Simulation summary

| crystal | system | functional | remark | free-surface segregation energy from a substitutional site in bulk Ru (negative if bound) (solute on the TaN fracture surface) [eV] |
|---|---|---|---|---|
| interfacial Ag at coincident Ru(0001)/TaN(0001) (WC type, Ta-terminated) | interfacial solute density of one atom per 1.01 nm², 16:13 surface cells in coincidence at 13.9°, TaN side strained by 2.2% and 2.2% | r²SCAN | not checked against measurements; an idealized interface, with no sites tried inside the TaN; the host has moments that may be an artifact; the conductor would break within itself first | -2.47 |